r2SCAN gives Ba3Zn3Ga2 (Cmcm) a mean Ba Bader volume of 31.5 Å3, a mean Zn Bader volume of 28.0 Å3 and a mean Ga Bader volume of 27.1 Å3. r2SCAN predicts that PaON (Pnma) has a mean Pa Bader volume of 15.3 Å3, a mean O Bader volume of 11.4 Å3 and a mean N Bader volume of 12.8 Å3. r2SCAN+rVV10 gives RbAgReBr6 (P-31c) a mean Rb Bader volume of 29.4 Å3, a mean Ag Bader volume of 20.5 Å3, a mean Re Bader volume of 15.0 Å3 and a mean Br Bader volume of 38.1 Å3. r2SCAN predicts that Na3LiTh2S6 (C2/m) has a mean Na Bader volume of 9.6 Å3, a mean Li Bader volume of 4.4 Å3, a mean Th Bader volume of 20.6 Å3 and a mean S Bader volume of 35.2 Å3. r2SCAN gives Li2MnUSe4 (P2/m) a mean Li Bader volume of 4.0 Å3, a mean Mn Bader volume of 12.9 Å3, a mean U Bader volume of 20.3 Å3 and a mean Se Bader volume of 33.8 Å3. r2SCAN+rVV10 predicts that C12H7LaN2O7 (Cc) has a mean La Bader volume of 18.6 Å3, a mean C Bader volume of 8.5 Å3, a mean O Bader volume of 16.5 Å3, a mean N Bader volume of 12.2 Å3 and a mean H Bader volume of 4.3 Å3. r2SCAN gives CrFe3Rh6 (P21/m) a mean Cr Bader volume of 9.9 Å3, a mean Fe Bader volume of 10.4 Å3 and a mean Rh Bader volume of 15.6 Å3. r2SCAN gives BaSrAuGa (Amm2) a mean Ba Bader volume of 32.1 Å3, a mean Sr Bader volume of 23.9 Å3, a mean Au Bader volume of 39.8 Å3 and a mean Ga Bader volume of 34.3 Å3. r2SCAN gives HfTi2B6 (P6/mmm) a mean Hf Bader volume of 11.0 Å3, a mean Ti Bader volume of 8.6 Å3 and a mean B Bader volume of 8.8 Å3. r2SCAN gives Ca12Rh5 (I4/m) a mean Ca Bader volume of 16.8 Å3 and a mean Rh Bader volume of 49.3 Å3. r2SCAN gives Ti2V2Zn (I4/mmm) a mean Ti Bader volume of 12.3 Å3, a mean V Bader volume of 15.9 Å3 and a mean Zn Bader volume of 19.2 Å3. r2SCAN+U predicts that MnIrO4 (Cmmm) has a mean Mn Bader volume of 7.3 Å3, a mean Ir Bader volume of 11.4 Å3 and a mean O Bader volume of 10.6 Å3. r2SCAN predicts that Ba2Cr5S10 (P-1) has a mean Ba Bader volume of 26.4 Å3, a mean Cr Bader volume of 9.4 Å3 and a mean S Bader volume of 24.4 Å3. r2SCAN+U gives CaCdFeF6 (P42nm) a mean Ca Bader volume of 11.8 Å3, a mean Cd Bader volume of 14.6 Å3, a mean Fe Bader volume of 10.0 Å3 and a mean F Bader volume of 15.5 Å3. r2SCAN gives Ba2Ni3Ga5 (Ibam) a mean Ba Bader volume of 25.5 Å3, a mean Ni Bader volume of 18.0 Å3 and a mean Ga Bader volume of 19.6 Å3. r2SCAN+rVV10 gives KErS2 (R-3m) a mean K Bader volume of 20.4 Å3, a mean Er Bader volume of 14.8 Å3 and a mean S Bader volume of 32.1 Å3. r2SCAN+U gives AgZn2PuO6 (P1) a mean Ag Bader volume of 16.6 Å3, a mean Zn Bader volume of 10.1 Å3, a mean Pu Bader volume of 14.3 Å3 and a mean O Bader volume of 13.5 Å3. r2SCAN predicts that Mg2MnN3 (Cmc21) has a mean Mg Bader volume of 5.2 Å3, a mean Mn Bader volume of 8.1 Å3 and a mean N Bader volume of 17.2 Å3. r2SCAN+U gives Ba2FeV2O9 (P21/m) a mean Ba Bader volume of 24.0 Å3, a mean Fe Bader volume of 7.0 Å3, a mean V Bader volume of 7.5 Å3 and a mean O Bader volume of 15.5 Å3. r2SCAN gives Au4AlP10 (R3m) a mean Au Bader volume of 22.8 Å3, a mean Al Bader volume of 7.0 Å3 and a mean P Bader volume of 18.4 Å3. r2SCAN gives YZnInS3 (Cmcm) a mean Y Bader volume of 14.3 Å3, a mean Zn Bader volume of 12.5 Å3, a mean In Bader volume of 29.4 Å3 and a mean S Bader volume of 30.3 Å3. r2SCAN predicts that Ag2UO2(SeO3)2 (P21/c) has a mean Ag Bader volume of 21.0 Å3, a mean U Bader volume of 14.6 Å3, a mean Se Bader volume of 15.4 Å3 and a mean O Bader volume of 14.4 Å3. r2SCAN predicts that Tl3VO4 (Imm2) has a mean Tl Bader volume of 29.1 Å3, a mean V Bader volume of 7.6 Å3 and a mean O Bader volume of 15.6 Å3. r2SCAN gives NiAs-type FeN (P63/mmc) a mean Fe Bader volume of 7.5 Å3 and a mean N Bader volume of 9.8 Å3.